Calculated properties

P63/mmc Zr2InN(0001) on I4/mcm Ba3SiO5(110) was studied in r2SCAN+rVV10, where its shortest nearest-neighbour distance across the interface equals 2.10 Å and its interfacial dipole equals 4.00 eV.
Within r2SCAN+rVV10, Pm-3m TlBr (110)/I-42d CuGaSe2 (101), fit 2 is found to have an interfacial work of separation of 0.370 J m-2, a shortest nearest-neighbour distance across the interface of 2.43 Å and an interfacial dipole of -0.603 eV.
Within r2SCAN+rVV10 with HSE06 band edges, a Fm-3m Pt (111)/P-3m1 BaMg2P2 (0001) Schottky contact (remark: this method failed a lab check: a barrier's change between two metals on one substrate) is found to have a φ_Bn of 0.360 eV and a φ_Bp of 1.40 eV.
Fm-3m ScAs(100) on F-43m InP(110), fit 2 was studied in r2SCAN+rVV10, where its shortest nearest-neighbour distance across the interface equals 2.35 Å and its interfacial dipole equals -0.0938 eV.
Within r2SCAN+rVV10, Fm-3m Ag (100)/Cc Cu2SiS3 (010) is found to have a shortest nearest-neighbour distance across the interface of 2.49 Å and an interfacial dipole of -0.822 eV.
Within r2SCAN+rVV10 with HSE06 band edges, single-layer PdSe2 in contact with Re (0001) (remark: the sheet didn't stay whole; this method failed a lab check: a barrier's change between two contacts, against spectra) is found to have a φ_Bn of 1.31 eV and a φ_Bp of 0.939 eV.
In2Ba3O5Cl2 in I4/mmm was studied in DFT (r2SCAN), where its calculated lowest direct bandgap equals 2.95 eV.
Within r2SCAN+rVV10 with HSE06 band edges, Ba (110) on top of Hf-ended SrHfO3 (101) (orthorhombic perovskite structure) is found to have a φ_Bn of 0.756 eV.
P2_13 CoSi (100)/P-4m2 CdZnTe2 (001) [zincblende (100)] was studied in r2SCAN+rVV10, where its shortest nearest-neighbour distance across the interface equals 2.49 Å and its interfacial dipole equals 0.120 eV.
Within r2SCAN+rVV10, P6_3/mmc InGaO3 (0001)/P-3m1 MgI2 (0001) is found to have an interfacial work of separation of 0.167 J m-2, a shortest nearest-neighbour distance across the interface of 3.25 Å and an interfacial dipole of 0.168 eV.
Within HSE06 + spin-orbit coupling, the interface of AlxGa1−xAs (x = 0.125) with In0.1875Ga0.8125As0.0625P0.9375 (substrate: GaAs(001)) is found to have an electron barrier from Al0.125Ga0.875As into In0.1875Ga0.8125As0.0625P0.9375 of 0.152 eV, a hole barrier from Al0.125Ga0.875As into In0.1875Ga0.8125As0.0625P0.9375 of 0.250 eV, a calculated energy gap of Al0.125Ga0.875As of 1.44 eV and a calculated energy gap of In0.1875Ga0.8125As0.0625P0.9375 of 1.84 eV.
F-43m NdPdBi (100)/I-4 BPO4 (100) was studied in r2SCAN+rVV10, where its interfacial work of separation equals 0.738 J m-2, its shortest nearest-neighbour distance across the interface equals 2.15 Å and its interfacial dipole equals -2.00 eV.
P6_3/mcm Hf5Ge3 (0001)/P6_3/mmc Ru (0001) was studied in r2SCAN+rVV10, where its interfacial work of separation equals 4.20 J m-2, its shortest nearest-neighbour distance across the interface equals 2.46 Å and its work function difference (Hf5Ge3 minus Ru) equals -0.914 eV.
Pm-3m ScAl3 (111)/P-3m1 Ag2BaS2 (0001) was studied in r2SCAN+rVV10, where its shortest nearest-neighbour distance across the interface equals 2.52 Å and its interfacial dipole equals 0.191 eV.
Within r2SCAN+rVV10 with HSE06 band edges, P-3m1 SrZn2P2 (10-11) on P4_2/mnm SnO2 (100) is found to have a hole barrier from SrZn2P2 into SnO2 of 3.52 eV and an electron barrier from SnO2 into SrZn2P2 of 2.12 eV.
Within r2SCAN+rVV10, P4/mmm FePt (100)/Fm-3m Cu (100), fit 2 is found to have an interfacial work of separation of 3.76 J m-2, a shortest nearest-neighbour distance across the interface of 2.37 Å and a work function difference (FePt minus Cu) of 0.366 eV.